First-principles data

r2SCAN shifted to the HSE06 gap with spin–orbit coupling gives NaLiPb2Br6 [R3] an ordinary index n<sub>o</sub> at 589 nm (E ⊥ c) of 2.25 and an index of refraction along c at a wavelength of 589 nm of 2.20.

r2SCAN+rVV10 shifted to the HSE06 gap gives Gd<sub>2</sub>Cs<sub>2</sub>TeS<sub>3</sub> [#156] an ordinary index n<sub>o</sub> at 589 nm (E ⊥ c) of 2.64 and an index of refraction along c at a wavelength of 589 nm of 2.43.

r2SCAN+U shifted to the HSE06 gap gives Fe<sub>3</sub>Ba<sub>2</sub>HP<sub>6</sub>O<sub>22</sub> [#2] an index of refraction at 589 nm along a principal axis tilted 44° from a of 1.73, a refractive index at 589 nm in a direction 38° from the b axis of 1.74 and a refractive index at 589 nm in a direction 52° from the b axis of 1.78.

r2SCAN+rVV10 shifted to the HSE06 gap predicts that PaPb<sub>2</sub>Tl<sub>3</sub>S<sub>6</sub> [#12] has a principal index of refraction at λ = 589 nm with vibration direction 8° from c of 3.04, a refractive index at 589 nm for light polarized along b of 3.10 and a refractive index (589 nm, nearly ⊥ bc plane) of 3.10.

r2SCAN shifted to the HSE06 gap predicts that Ba2AgO3 [Immm] has a refractive index n<sub>a</sub> at 589 nm of 2.03, a refractive index at 589 nm for light polarized along b of 0.18 and an index of refraction along c at a wavelength of 589 nm of 2.47.

r2SCAN shifted to the HSE06 gap predicts that RbMoO3(IO3) [Pna21] has a refractive index n<sub>a</sub> at 589 nm of 2.15, a refractive index at 589 nm for light polarized along b of 2.05 and an index of refraction along c at a wavelength of 589 nm of 2.05.

r2SCAN+rVV10 shifted to the HSE06 gap predicts that Cs<sub>4</sub>OCl<sub>2</sub> [#12] has an index of refraction at 589 nm along a principal axis tilted 46° from a of 1.75, a refractive index at 589 nm for light polarized along b of 1.76 and a principal index of refraction at λ = 589 nm with vibration direction 22° from c of 1.76.

r2SCAN+rVV10 shifted to the HSE06 gap gives C<sub>6</sub>H<sub>6</sub>CdN<sub>4</sub>O<sub>4</sub> [#2] an index of refraction at 589 nm along a principal axis tilted 18° from a of 1.67, a refractive index at 589 nm in a direction 35° from the b axis of 1.83 and a principal index of refraction at λ = 589 nm with vibration direction 32° from c of 2.15.